Computed values

When gaseous Re(O)H⁻ (quartet, anion of: hydridooxorhenium) is calculated with ωB97M-V//ωB97X-D3(BJ) (remark: the doublet is spin-contaminated, so the true gap may differ much), the ΔEel(quartet → doublet) is 0.16 eV.
We ran B2GP-PLYP-D3(BJ)//ωB97X-D3(BJ) on gaseous Mo(Me-amd)2⁺ (quartet, cation of: bis(N,N'-dimethylacetamidinato)molybdenum) (remark: the doublet is spin-contaminated, so the true gap may differ much) and found that its ΔEel(quartet → doublet) is 0.33 eV.
We ran B2GP-PLYP-D3(BJ)//ωB97X-D3(BJ) on gaseous Mo(CO)(N2)⁻ (quartet, anion of: carbonyl(dinitrogen)molybdenum) (remark: the doublet is spin-contaminated, so the true gap may differ much; a ground state's spin is unsure) and found that its ΔEel(quartet → doublet) is -0.51 eV.
We ran ωB97M-V//ωB97X-D3(BJ) on gaseous Co(allyl)⁻ (quartet, anion of: (allyl)cobalt) (remark: the doublet is spin-contaminated, so the true gap may differ much; a ground state's spin is unsure) and found that its ΔEel(quartet → doublet) is 0.12 eV.
When gaseous MoCl3(PMe3)2 (name: trichlorobis(trimethylphosphine)molybdenum) is calculated with ωB97M-V//ωB97X-D3(BJ), the ΔEel(quartet → doublet) is 0.27 eV.
When gaseous WCl2Br (name: bromodichlorotungsten) is calculated with PBE0-D3(BJ)//ωB97X-D3(BJ) (remark: the doublet is spin-contaminated, so the true gap may differ much), the ΔEel(quartet → doublet) is 0.58 eV.
When gaseous FeF(CO)3 (name: tricarbonylfluoroiron) is calculated with r²SCAN-D4//ωB97X-D3(BJ) (remark: a ground state's spin is unsure), the ΔEel(quartet → doublet) is -0.13 eV.
When gaseous Ta(NMe2)⁺ (quartet, cation of: (dimethylamido)tantalum) is calculated with B2GP-PLYP-D3(BJ)//ωB97X-D3(BJ) (remark: the doublet is spin-contaminated, so the true gap may differ much; a ground state's spin is unsure), the ΔEel(quartet → doublet) is 0.10 eV.
When gaseous ZrI (name: zirconium monoiodide) is calculated with PBE0-D3(BJ)//ωB97X-D3(BJ) (remark: the doublet is spin-contaminated, so the true gap may differ much; a ground state's spin is unsure), the ΔEel(quartet → doublet) is 0.28 eV.
When gaseous Ta(NMe2)⁻ (quartet, anion of: (dimethylamido)tantalum) is calculated with ωB97M-V//ωB97X-D3(BJ) (remark: the doublet is spin-contaminated, so the true gap may differ much), the ΔEel(quartet → doublet) is 0.58 eV.
We ran B2GP-PLYP-D3(BJ)//ωB97X-D3(BJ) on gaseous PtO⁺ (quartet, cation of: platinum monoxide) (remark: the doublet is spin-contaminated, so the true gap may differ much) and found that its ΔEel(quartet → doublet) is 0.31 eV.
We ran PBE0-D3(BJ)//ωB97X-D3(BJ) on gaseous ZrCp2⁻ (quartet, anion of: bis(cyclopentadienyl)zirconium) and found that its ΔEel(quartet → doublet) is 0.36 eV.